At the DFT-PBEsol level, the (110) PtYbSb surface [F-43m, no. 216] (9.2 Å thick film) shows a surface energy of 1.04 J/m2.
At the DFT-PBEsol level, the (11-20) Pt2YSrP2 surface [P-3m1, no. 164] (8.2 Å thick film) shows a theoretical band gap of 0.00 eV.